DFT results

Mo(110) (clean surface), reaction Mo(NtBu)2(NMe2)2 → C12H29MoN4* + H* (by C-H scission; Mo(NtBu)2(NMe2)2 = bis(tert-butylimido)bis(dimethylamido)molybdenum), 1.54 nm² cell
functional: r2SCAN+rVV10
Bader charge of the reacting Mo atom at the transition state: 0.20 e
Bader charge of the reacting C atom at the transition state: 0.12 e
Bader charge of the reacting H atom at the transition state: -0.14 e

W(110) (clean surface), reaction Mo(NtBu)2(NMe2)2 → Mo(NtBu)2(NMe2)* + NMe2* (Mo(NtBu)2(NMe2)2 = bis(tert-butylimido)bis(dimethylamido)molybdenum) at a full inhibitor layer of trimethoxy(propyl)silane (bound by Si(nPr)(OMe)3 → SiC5H13O2* + CH2O* + ½ H2; 2.0 per nm²), less one molecule per cell,, 1.48 nm² cell
functional: r2SCAN+rVV10
remark: an unconfirmed saddle; the reference layer relaxed to a lower form
Bader charge of the reacting Mo atom at the transition state: 1.69 e
Bader charge of the reacting N atom at the transition state: -1.21 e